Simulation summary

[PET-OMAD-S (machine-learned potential)] Nb2Pt2S6TeSe (#8) (remark: doubtful: it includes the strain energy of another functional's geometry): mixing energy relative to NbPtS3Se and NbPtS3Te in the Pm structure = 7.760 meV atom⁻¹